First-principles data

We ran r2SCAN on r2SCAN+rVV10 geometries on a surface O atom (bonded to Si, and to Si of the adsorbate; 0.1 Å above the adsorbate-free surface's top heavy atom) beside the adsorbed product of the step O-SiMe2(NMe2)* + H2O → O-SiMe2(OH)* + HNMe2 (earlier: SiMe2(NMe2)2 binds at O-H and loses NMe2 as HNMe2) on α-cristobalite SiO2(101) with 4.9 single silanols per nm² (coverage 0.61 per nm²) (remark: the product may have lower forms) and found that its Bader charge on O in the ground state is -1.64 e and its atoms-in-molecules (AIM) charge on O with the core vacancy present and its charge counted is -0.91 e.